{"compound": "Zn4GeSiO8", "space_group": "P3m1", "system": "F substituting for O (site 3 of 4), 1 in 16", "method": "DFT-r2SCAN", "calculated widest gap near the Fermi level [eV]": 2.155, "calculated gap between filled and empty levels [eV]": 0.000}